Simulation summary

Crystal; Space group; System; Method; Remark; Result
NbWTe4; -; two-dimensional crystal, +1% biaxial strain in its plane; DFT (LDA); doubtful: the average over energy may be far from the value at the Fermi level itself, and can even change the other way; DOS near E_F (about ±0.2 eV) 0.699 states/eV per atom
YPt2Si2; I4/mmm; -; r2SCAN+D3(BJ)-ATM; -; DOS near E_F (about ±0.2 eV) 0.541 states/eV per atom
NiC3Sb4; I-42m; at 4 GPa; DFT-PBE; -; DOS near E_F (about ±0.2 eV) 0.123 states/eV per atom
Fe3CoNi2; Pmmm; at 5 GPa; DFT-PBEsol; -; "DOS near E_F (about ±0.2 eV) 0.895 states/eV per atom; spin polarization ratio near the Fermi energy -52.31 %; highest spin magnetic moment among all atomic sites 2.590 μ_B"
PdPt; R-3m; on the lattice of PdNi; DFT-PBEsol; -; "DOS near E_F (about ±0.2 eV) 1.308 states/eV per atom; average Fermi velocity 4.766 10⁵ m/s"
Nb2V2CN3; Imm2; +3% uniaxial strain along [001], other dimensions held; DFT-PBEsol; -; "DOS near E_F (about ±0.2 eV) 0.510 states/eV per atom; strain energy 14.09 meV/atom; σ_uniaxial (tensile > 0) 15.45 GPa"
PdFe2; Fmmm; -; DFT-PBE; -; "DOS near E_F (about ±0.2 eV) 0.879 states/eV per atom; average Fermi velocity 3.322 10⁵ m/s; spin polarization ratio near the Fermi energy -62.58 %; highest spin magnetic moment among all atomic sites 2.790 μ_B"
ordered Al0.75In0.25; Pm-3m; -; DFT (r2SCAN); -; "DOS near E_F (about ±0.2 eV) 0.392 states/eV per atom; average Fermi velocity 13.22 10⁵ m/s"